Calculated properties

Task: estimate the r2SCAN+SOC result for half-Heusler YPdSb.
Answer: valence-band split-off energy 0.29 eV, magnitude of the valence-band spin splitting 0.00 meV, spin-splitting energy ΔE (CB) 8 meV and spin-splitting coefficient α_CB 0.19 eV Å

Q: What does r2SCAN+SOC give for Cu2GeS3 (space group Cmc21)?
A: The valence-band split-off energy is 0.051 eV, the magnitude of the valence-band spin splitting is 18 meV, the α (VB spin splitting) is 0.38 eV Å, the spin-splitting energy ΔE (CB) is 0.00 meV and the spin-splitting coefficient α_CB is 0.07 eV Å.

Task: estimate the r2SCAN+SOC result for LiBe2AlTe4 (space group I-42m).
Answer: valence-band split-off energy 0.87 eV, magnitude of the valence-band spin splitting 0.00 meV, spin-splitting energy ΔE (CB) 0.00 meV and spin-splitting coefficient α_CB 0.12 eV Å

Q: What does r2SCAN+SOC give for pyrochlore calcium pyroantimonate?
A: The valence-band split-off energy is 0.021 eV, the magnitude of the valence-band spin splitting is 0.00 meV, the α (VB spin splitting) is 0.00 eV Å, the spin-splitting energy ΔE (CB) is 0.00 meV and the spin-splitting coefficient α_CB is 0.00 eV Å.

Task: estimate the r2SCAN+SOC result for HgCd3Se4 (space group Pmn2_1).
Answer: valence-band split-off energy 0.32 eV, magnitude of the valence-band spin splitting 0.00 meV, spin-splitting energy ΔE (CB) 0.00 meV and spin-splitting coefficient α_CB 0.14 eV Å

Q: What does r2SCAN+SOC give for RhNb3(PO4)6 (space group R3)?
A: The valence-band split-off energy is 0.21 eV, the magnitude of the valence-band spin splitting is 16 meV, the α (VB spin splitting) is 0.07 eV Å, the spin-splitting energy ΔE (CB) is 10 meV and the spin-splitting coefficient α_CB is 0.10 eV Å.

Q: What does r2SCAN+SOC give for Zn2SnGeP4 (space group I-4)?
A: The valence-band split-off energy is 0.077 eV, the magnitude of the valence-band spin splitting is 0.00 meV and the spin-splitting energy ΔE (CB) is 0.00 meV.

Task: estimate the r2SCAN+SOC result for CoHf6Br15 (space group Im-3m).
Answer: valence-band split-off energy 0.11 eV, magnitude of the valence-band spin splitting 0.00 meV, α (VB spin splitting) 0.00 eV Å, conduction-band split-off energy 0.027 eV and spin-splitting energy ΔE (CB) 0.00 meV

Task: estimate the r2SCAN+SOC result for CuCd2InS4 (space group I-42m).
Answer: valence-band split-off energy 0.055 eV, magnitude of the valence-band spin splitting 0.00 meV, α (VB spin splitting) 0.06 eV Å, spin-splitting energy ΔE (CB) 0.00 meV and spin-splitting coefficient α_CB 0.06 eV Å

Task: estimate the r2SCAN+SOC result for Ca2TeSe (space group P4/mmm).
Answer: valence-band split-off energy 0.66 eV, magnitude of the valence-band spin splitting 0.00 meV, α (VB spin splitting) 0.00 eV Å, spin-splitting energy ΔE (CB) 0.00 meV and spin-splitting coefficient α_CB 0.00 eV Å

Task: estimate the r2SCAN+SOC result for Na8HfP4 (space group Fd-3m).
Answer: valence-band split-off energy 0.023 eV, magnitude of the valence-band spin splitting 0.00 meV, α (VB spin splitting) 0.00 eV Å, spin-splitting energy ΔE (CB) 0.00 meV and spin-splitting coefficient α_CB 0.00 eV Å

Task: estimate the r2SCAN+SOC result for Al4GeS4 (space group Pa-3).
Answer: valence-band split-off energy 0.10 eV, magnitude of the valence-band spin splitting 0.00 meV, α (VB spin splitting) 0.00 eV Å, spin-splitting energy ΔE (CB) 0.00 meV and spin-splitting coefficient α_CB 0.00 eV Å